{"compound": "layered hexagonal AlN co-doped with 8.33 cat% Zn and 8.33 cat% Ti, held flat", "system": "in-plane lattice fixed to that of wurtzite (0001) at +1% biaxial strain, one Al40Zn4Ti4N48 special quasirandom structure", "method": "HSE06 on r2SCAN+rVV10 geometries", "remark": "not checked against measurements", "anion-aligned VBM shift from the wurtzite film [eV]": 0.84, "lowest unoccupied level with respect to that of the wurtzite film, using the anions for alignment [eV]": 0.22}
{"compound": "amorphous In2O3", "system": "In atom (bonded to 5 O at 2.05 to 2.17 Å), pristine, quenched model 6", "method": "r2SCAN", "remark": "such values missed their lab check, which had only other elements; a learned potential made the glass", "indium-115 quadrupolar coupling C_Q [MHz]": -215, "η (EFG)": 0.44}
{"compound": "amorphous Al2O3 with 7.2 OH per nm²", "system": "N atom (bonded to C and W) of intact adsorbed W(NtBu)2(NMe2)2, coverage 0.45 per nm²", "method": "r2SCAN ΔSCF on r2SCAN+rVV10 geometries", "remark": "its lab check passed, but had no case like this; one small patch, and a learned potential made the glass; the surface is metastable, as it has a lower form; at best metastable, as a reacted form is lower", "BE(N 1s) relative to E_vac of the surface prior to adsorption (single-line experimental calibration) [eV]": 402.75}
{"compound": "Hf on Ga's site near the interface of amorphous HfO2 on amorphous InGa3Zn2O8", "system": "1.4 Å into the amorphous InGa3Zn2O8 from interface 1, at a site bonded to 5 O", "method": "HISS", "remark": "one site in one model; shallow levels aren't counted; includes a wider rearrangement of the stack", "stable charge state across the a-InGa3Zn2O8 band gap [e]": 1}
{"compound": "amorphous phase of In-Ga-Zn-O with 2:1:1 cation stoichiometry", "system": "Zn atom (neighbours O at 1.96, 2.02, 2.03 and 2.29 Å; H at 1.84 Å; nearest metal Ga at 2.88 Å; 1.77 Å from the defect) at an O vacancy holding one H (charge +1; as H on metal; the missing O was bonded to 1 In, 2 Ga and 1 Zn; nearest metals Ga at 1.8 Å, Zn at 1.8 Å, In at 2.2 Å, Ga at 2.9 Å and In at 3.7 Å)", "method": "HSE06 on r2SCAN geometries", "remark": "such values missed their lab check; a learned potential made the glass", "nuclear quadrupole coupling constant C_Q of ⁶⁷Zn [MHz]": 21.3, "η (EFG)": 0.69}
{"compound": "Rh(111) clean surface", "system": "reaction ZnEt* → Zn* + Et* (further dissociation; following ZnEt2 → ZnEt* + Et*; the grafted Zn is bonded to three Rh of the surface), A = 0.99 nm² per surface cell", "method": "transition-state theory on RPBE//r2SCAN+rVV10", "remark": "not checked against measurements; its electronic state is in doubt; r2SCAN+rVV10's magnetism here may be an artefact", "log₁₀ of the first-order rate constant for barrier crossing at 100 °C, in s⁻¹": 0.9, "log₁₀ of the first-order rate constant for barrier crossing at 200 °C, in s⁻¹": 3.1, "log₁₀ of the first-order rate constant for barrier crossing at 300 °C, in s⁻¹": 4.6, "log₁₀ of the first-order rate constant for barrier crossing at 400 °C, in s⁻¹": 5.6}
{"compound": "amorphous SiO2 with 4.1 OH/nm²", "system": "band of the antisymmetric Mo-Cl stretch of Cl bonded to Mo (one mode per cell) at the reacting site after the step O-H* + (O)2MoCl3* → (O)3MoCl2* + HCl (earlier: MoCl5 binds at O-H and loses Cl as HCl, then the grafted group loses Cl as HCl to another O-H), in-plane cell area of 1.5 nm²", "method": "PBEsol", "remark": "not checked against measurements; one small patch, and a learned potential made the glass; the product may have lower forms; less sure, as it couples to atoms that were held", "integrated IR absorption intensity per cell, polarised along the surface normal [km/mol]": 14}
{"compound": "InP", "system": "Cd_In–Cd_In pair, charge -1, spin 1/2, about C2v symmetry, nucleus: In with 4 P at 2.52 to 2.57 Å, 2.52 Å from the atom with the most spin, mean of 2 alike", "method": "HSE06", "remark": "probably depends on the cell's size; the isotropic part lacks core polarization", "A_iso(¹¹⁵In) [MHz]": -79.0, "¹¹⁵In dipolar hyperfine coupling T (A∥ = A_iso + 2T) [MHz]": -1.65}